DFT results

orthorhombic FeS2, +3% biaxial strain in the (001) plane
functional: PBE
remark: doubtful
ε_∞ (isotropic average): 22.89
static refractive index n(0) averaged over directions: 4.785
measured: unstrained FeS2 (Pa-3): electronic permittivity 21.32 (infrared reflectivity oscillator fit), refractive index 2.6 (at 550 nm)

AgIn [C2/m], -1.2% biaxial strain in the (001) plane
functional: r2SCAN
maximum first-shell Ag–neighbour separation r_max: 3.521 Å
relative change in the (001) interplanar spacing: 0.800 %

RuIr [Pm-3m], on the lattice of RuTa
functional: PBE
remark: doubtful
magnetization M: 1.01 μB/atom

VSiC2 [P6_3mc]
functional: r2SCAN
remark: doubtful: it includes the strain energy of another functional's geometry
ΔH_f: -0.02 eV atom⁻¹